Simulation summary

We ran r²SCAN+U on a (11-20)-oriented surface of α-Fe2O3 (on: anion) and found that its E_ads(H) on an anion is -1.05 eV.
When a (0001)-oriented surface of Sc3MoO6 (R-3) (on: anion) is calculated with r²SCAN+U, the E_ads(H) on an anion is -0.66 eV.